Computed values

Compound & Symmetry & Case & Theory & Remark & Result \\
\hline
α-cristobalite SiO2(101) with 4.9 Cl per nm² & - & etch step (*O)3SiCl + HCl(g) + H2O(g) → (*O)2SiCl2 + *OH + H2O(g) (HCl breaking the Si-O back bond, with H2O as the proton's relay), 1.63 nm² cell & r2SCAN+rVV10 & - & Si-Cl distance at the transition state (a bond that the reaction forms) 2.08 Å; O-H bond length at the saddle point, shorter of two new bonds 0.96 Å; O-H distance at the TS (longer of the two bonds formed) 1.00 Å; chlorine–hydrogen separation in the transition state for the bond that breaks 3.49 Å; oxygen–hydrogen separation in the transition state for the bond that breaks 1.62 Å; silicon–oxygen separation in the transition state for the bond that breaks 2.31 Å \\
an extra Y atom in amorphous sp²-bonded BN & - & charge +1, mean over cells & HSE06 on r2SCAN geometries & not checked against measurements; the glass is a bond-switching model; may be too low, as a lower state was found; a lower path may be missing; the glass settles at the lowest site, which raises the barrier & migration energy barrier to a distance of 10 Å, referenced to the lowest site 3.99 eV \\
gaseous VH3 & - & name: vanadium trihydride & binary-encounter-Bethe (BEB) theory on G0W0 levels//ωB97X-D3(BJ) & not checked against measurements & maximum of the total ionization cross section σ_ion(E) for electron collisions 5.75 Å²; E(σ_max) for electron-impact ionization 68 eV \\
gas-phase proton-transfer reaction WCl₃F₂ + HF → WCl₂F₃ + HCl & - & - & PBE0-D3(BJ)//ωB97X-D3(BJ) & the same calculation in ωB97M-V missed its lab check on activation energies; the saddle lies below the separated products; strong spin-orbit coupling is left out & 298 K activation enthalpy for the doublet channel measured from the separated-reactant asymptote -22.6 kJ/mol \\
antimonselite (Sb₂Se₃) & - & Pᵢ & r2SCAN+rVV10 & - & nearest-neighbour P–Se distance, charge state +3 2.23 Å; nearest-neighbour P–Se distance, charge state -1 2.20 Å \\
rupture of the Si–H bond in SiH₂(OH)-H on reaction with F⁻ in aqueous medium & - & microsolvated by 3 extra waters, 1 mol/L etchant, associative route & ωB97M-V/SMD//B3LYP-D4 & this method missed its lab check; the change with temperature is unreliable & overall free-energy barrier ΔG‡ (80 °C, largest climb from the reactants or any earlier minimum) 95.1 kJ/mol; log10 of the pseudo-first-order Eyring rate constant per bond in s⁻¹ at 80 °C and 1 mol/L etchant -1.2 \\
first transition state in the aqueous cleavage of the Si-F bond of Si(OH)3-F by OH⁻ & - & no further explicit waters, etchant at 1 mol/L, associative path; at this point: Si-O forms and H transfer & B3LYP-D4/C-PCM & - & d(Si–F) for the bond to the leaving group 1.616 Å; imaginary frequency (absolute value) 142 cm⁻¹; forming Si–O bond distance 2.616 Å; angle between the forming bond and the leaving-group bond 169 degrees \\
Cu & Fm3̄m & Brᵢ, competing low-energy geometry, Br–Cu coordination number 7, d(Br–nearest ideal Cu site) = 1.57 Å & PBEsol on rescaled r2SCAN geometries & not checked against measurements; the small cell strains the interstitial, raising its energy & relative energy above the r2SCAN lowest-energy site, where Br has 6 Cu nearest neighbors and host Cu atoms are relaxed off their lattice sites, no ZPE 0.06 eV \\
first intermediate in the aqueous cleavage of the Si-Si bond of SiH(OH)-SiH2 in the ring SiH(OH)(SiH2)5 (a cluster model of amorphous silicon) by HF2⁻ & - & 3 further explicit waters, etchant at 1 mol/L, associative path; at this point: adduct & ωB97M-V/SMD//B3LYP-D4 & - & Si–Si(leaving group) Wiberg bond index 0.95; IAO partial charge of the central Si 0.75 e; IAO-derived partial atomic charge on the Si being displaced 0.16 e; Wiberg bond order (WBO) of the new silicon–fluorine bond 0.31 \\
La_i in amorphous Zn₂SiO₄ & - & Fermi level at the middle of the band gap & DD-PBE0 on r2SCAN geometries & not checked against measurements; a learned potential made the glass & minimum-energy charge state q 3 e \\
rutile O₂Sn & - & N_O-In_Sn complex, lowest formation energy configuration for each q & DD-r2SCAN & not checked against measurements & relaxation volume for q = +3, E_F at the VBM 10.4 Å^3; trace of the relaxation volume tensor for q = +3, E_F at the CBM 36.2 Å^3 \\
O dangling bond (backed by one Si) with Cl in place of the O near the interface of SiO2 on Si(001) (model 2) & - & 3.8 Å into the a-SiO₂ from interface 2 & HISS & one site in one model; its depth differs with its charge; not checked against measurements & passivation reaction energy (negative if exothermic) exchanging atoms with Cl₂ molecules and O₂ molecules at a Fermi level at mid-gap of Si -0.21 eV \\